First-principles data

formula; space group; case; functional; result
Ba3TiO5; I4/mcm; -; GW (G₀W₀@r²SCAN); calculated band gap 4.79 eV
Zr3Zn2; P4/mmm; -; DFT-r2SCAN; maximum ρλ over the transport axes 80.6 ×10⁻¹⁶ Ω m²
Zr₂NiRuSb₂; I4̄2d, #122; -; DFT-r2SCAN; "Sb 5s PDOS per atom integrated over occupied states 1.5; DOS-weighted average of E − E_VBM over occupied Sb 5s states -10.01 eV; Sb 5p PDOS per atom integrated over occupied states 3.6; DOS-weighted average of E − E_VBM over occupied Sb 5p states -3.44 eV"
CsYMnS₃; Cmcm, #63; -; r²SCAN+rVV10; "mean atoms-in-molecules (AIM) basin volume for Cs 36.9 Å^3; mean atoms-in-molecules (AIM) basin volume for Y 14.3 Å^3; mean atoms-in-molecules (AIM) basin volume for Mn 13.1 Å^3; mean atoms-in-molecules (AIM) basin volume for S 33.0 Å^3"
Zr₂VPd₄As₄; Pm, #6; -; DFT-r2SCAN; volume per atom 17.5 Å3/atom
Cs2MnNp2S6; C2/m; 237Np Mössbauer spectrum; r²SCAN+rVV10; δ(Np) relative to NpAl₂ -4 mm/s
Ca₂BiSbO₆; R3̄, #148; -; DFT-r2SCAN; "density-of-states mass of conduction electrons 1.3 mₑ; electron effective density of states (Nc) at room temperature 3.6e+19 per cm³; energy of the next conduction band above the lowest one 1.07 eV; effective mass of holes 2.1 mₑ; hole DOS effective mass 6.3 mₑ; effective density of states for holes at room temperature 4e+20 per cm³"
Y₂Rh₂Al; C2/c, #15; -; DFT-r2SCAN; maximum ρλ over the transport axes 45.6 ×10⁻¹⁶ Ω m²
Hf₄C₂Se; R3̄m, #166; -; DFT-r2SCAN; magnetic moment 0.05 μ_B/atom
Fe₂RhPt; P4/mmm, #123; -; DFT-r2SCAN; "shear modulus 98.1 GPa; Young's modulus E 255 GPa; negative ratio of transverse to axial strain 0.30; density 12.6 g/cm³; bulk modulus under hydrostatic loading 215 GPa; Ranganathan–Ostoja-Starzewski anisotropy index 1.0"
Y₃Ni₂Si₄; C2/m, #12; -; DFT-r2SCAN; "principal EFG component V_zz at the Ni site 2.09 ×10²¹ V/m²; electric field gradient asymmetry η at the nickel nucleus 0.38; magnitude of the Ni quadrupole coupling constant 8.19 MHz; highest zero-field quadrupole resonance frequency of the Ni nuclei 4.19 MHz"
LaAgGa₂; Cmcm, #63; -; DFT-r2SCAN; "La-5d N(E_F) per eV per La atom 0.76; La-4f N(E_F) per eV per La atom 0.082; Ag-4d N(E_F) per eV per Ag atom 0.090; Ga-4s N(E_F) per eV per Ga atom 0.035; Ga-4p N(E_F) per eV per Ga atom 0.36"